Calculations on La3Y3InGa2Ge3 (#5) (ε_biax = +3% in the (001) plane, all other strains zero) with DFT-PBEsol (remark: without LO-TO splitting) yield a highest Γ-point phonon frequency of 177 1/cm. Calculations on MgScNO (Pmma) with DFT-HSE06 (remark: without LO-TO splitting) yield a highest Γ-point phonon frequency of 596 1/cm. With DFT (LDA), we obtain for cadmium arsenide (CdAs2) (#98) (under uniaxial strain of -2.25% in the [110] direction, other dimensions fixed) (remark: without LO-TO splitting) a highest Γ-point phonon frequency of 261 1/cm. Calculations on HfZr3Pt2 (P4mm) with PET-OMAD-S (machine-learned potential) (remark: without LO-TO splitting) yield a highest Γ-point phonon frequency of 219 1/cm.